| formula | symmetry | system | functional | volume that one added Al atom takes up [Å³] | change of the cell's net moment with one Al atom added [μB] |
|---|---|---|---|---|---|
| orthorhombic Cd3 Mg1 Te4 | Amm2 | Alᵢ | r2SCAN+rVV10 | 35.9 | 0.00 |